Simulation summary

With DD-RSH-CAM with spin-orbit coupling, we obtain for beta-HgAg2I4 a computed smallest vertical gap relative to the band gap Eg, both from DD-RSH-CAM of 0.00 eV. Calculations on Zn36Nd6Ba11Na (space group Imm2) with r2SCAN meta-GGA (remark: 4f levels left out) yield a computed band gap of 0.00 eV.